Calculated properties

a mean-field microkinetic model on RPBE//rev-vdW-DF2 (worse than guessing on published processes) gives Ir thermal ALD on Ir(100) with IrF6 as the precursor and H2 as the co-reactant (doses: 10 Pa for 2 s then 100 Pa for 10 s, with 5 s purges) (remark: this model missed its lab check; no growth of Ir; that may be false, as this functional puts deposition too far uphill) a net Ir deposition per ALD cycle at 100 °C of 0.00 atoms/nm².